Calculations on CsLuGeO4 [Pna21] with r2SCANh yield a V/N of 20.7 Å^3/atom.
With vdW-DF-cx, we obtain for W3N2 [R-3m] a V/N of 11.2 Å^3/atom.
With r2SCAN+rVV10, we obtain for Ag2Ba2KLiPo3Te3 [No. 59] (no spin) a V/N of 31.9 Å^3/atom.
With r2SCAN meta-GGA, we obtain for SbTe3Y4 [No. 164] a V/N of 29.6 Å^3/atom.
Calculations on AlBNP [No. 160] with HSE06 hybrid DFT yield a V/N of 11.4 Å^3/atom.
Calculations on Co3Sn4Ge3 (cobalt tin germanide) [No. 229] with r2SCAN meta-GGA yield a V/N of 17.5 Å^3/atom.
With r2SCAN meta-GGA, we obtain for D011 Al3Ni a V/N of 14.3 Å^3/atom.
With r2SCAN meta-GGA, we obtain for O18Pb2SnTi3W3 [No. 2] a V/N of 12.4 Å^3/atom.